{"compound": "orthorhombic Sr2SnS4(010) grown on rhombohedral InSe(0001)", "method": "r2SCAN+rVV10", "work of separation W_sep [J m-2]": 0.24, "shortest nearest-neighbor distance across the interface [angstrom]": 3.13, "interface dipole [eV]": -0.15}
{"compound": "monoclinic Y2MoO6(100) grown on cubic Rb3AuO(100)", "method": "r2SCAN+rVV10", "work of separation W_sep [J m-2]": 1.40, "shortest nearest-neighbor distance across the interface [angstrom]": 2.22, "interface dipole [eV]": 1.91}